DFT results

Q: What does r2SCAN+rVV10 give for Ba3IrZn (space group P2_1/m, monoclinic)?
A: The absorption cross section per unit volume of a small sphere in water from 400 to 700 nm is 22 μm²/μm³ and the absorption cross section per unit volume of a small sphere in water from 700 to 1350 nm is 9.0 μm²/μm³.

Task: estimate the r²SCAN result for Ba2ScIrO6 (space group Fm-3m).
Answer: imaginary dielectric function ε2 (interband only) at 0.5 eV 2.2, imaginary dielectric function ε2 (interband only) at 0.75 eV 0.40, imaginary dielectric function ε2 (interband only) at 1 eV 0.08, imaginary dielectric function ε2 (interband only) at 1.25 eV 0.01, imaginary dielectric function ε2 (interband only) at 1.5 eV 0.01 and imaginary dielectric function ε2 (interband only) at 2 eV 1.2

Task: estimate the r²SCAN result for Pd4Au5Zn2 (space group P2/m, monoclinic).
Answer: interband ε2 averaged over 800–2500 nm 23

Task: estimate the r²SCAN result for Rb2SeO3 (space group P321, trigonal).
Answer: ab-plane effective electron mass 1.5 m0 and electron effective mass me* along the c direction 2.2 m0

Task: estimate the r2SCAN+U+rVV10 result for CsFeInCl6 (space group C2, monoclinic).
Answer: effective density of states for holes at room temperature 8.6e+20 cm⁻³, VB1–VB2 splitting in the spin channel of the VBM 1.34 eV and separation of the valence-band edges of the two spin channels 0.77 eV

Task: estimate the r²SCAN result for Y6ScIn5 (space group Immm).
Answer: Vzz at the Sc nucleus 1.01 ×10²¹ V/m², EFG asymmetry (Sc) 0.75, Sc quadrupolar coupling constant CQ (absolute value) 5.35 MHz and highest nuclear quadrupole resonance frequency of scandium 1.08 MHz

Task: estimate the r2SCAN+SOC result for SrAgF6 (space group P-1, triclinic).
Answer: orbital moment per Ag atom for M ∥ [1 0.84 0.59] 0.005 Bohr magnetons and orbital moment per Ag atom for M ∥ [1 −0.27 −0.43] 0.061 Bohr magnetons

Q: What does r2SCAN+U give for CaMgNiF6 (space group P-31c)?
A: The net magnetic moment μ is 0.22 Bohr magnetons per atom.

Task: estimate the r²SCAN result for Cu13Si2 (space group P-1).
Answer: single-crystal elastic constant C24 -3.6 GPa, single-crystal elastic constant C25 -3.4 GPa, single-crystal elastic constant C26 -2.2 GPa, single-crystal elastic constant C34 -0.5 GPa, single-crystal elastic constant C35 -4.1 GPa and single-crystal elastic constant C36 27.5 GPa

Q: What does r²SCAN give for La2Ni4Ge3Sb (space group P-4m2)?
A: The Sb-5p N(EF) per eV per Sb atom is 0.21.

Task: estimate the r²SCAN result for HfZn2Al5 (space group C2/m, monoclinic) (remark: elastically unstable).
Answer: mass density 5.57 g/cm^3

Task: estimate the r²SCAN result for HoNiAl4 (space group Cmcm, orthorhombic).
Answer: interband ε2 averaged over 800–2500 nm 37

Q: What does r²SCAN give for Sc2NiIrAl4 (space group Amm2, orthorhombic)?
A: The first-neighbor distance r(Ni–Al) is 2.43 Å, the first-neighbor distance r(Ir–Al) is 2.51 Å, the first-neighbor distance r(Sc–Ni) is 2.64 Å and the first-neighbor distance r(Sc–Ir) is 2.70 Å.

Q: What does r²SCAN give for ZrIrGe2 (space group Immm, orthorhombic)?
A: The free-carrier plasma energy without interband screening is 2.94 eV, the minimum unscreened plasma energy over polarizations is 2.50 eV, the lowest plasmon energy ħω_pl is 19.48 eV, the solar-weighted absorptance of an optically thick sample is 50 %, the VLT (10 nm film) is 21 % and the spectral extent of optical hyperbolicity is 0.00 eV.

Q: What does r²SCAN give for Sc2Au4Zn3 (space group C2/m, monoclinic)?
A: The electron occupation of the 3d subshell per scandium atom is 2.0, the EF-referenced center of mass of the occupied Sc 3d partial DOS is -2.52 eV, the electron occupation of the 5d subshell per gold atom is 9.7, the EF-referenced center of mass of the occupied Au 5d partial DOS is -5.11 eV, the electron occupation of the 3d subshell per zinc atom is 10 and the EF-referenced center of mass of the occupied Zn 3d partial DOS is -7.62 eV.

Q: What does r²SCAN give for Hf4ZnN2 (space group Cmcm, orthorhombic)?
A: The heat of formation is -1.24 eV atom⁻¹.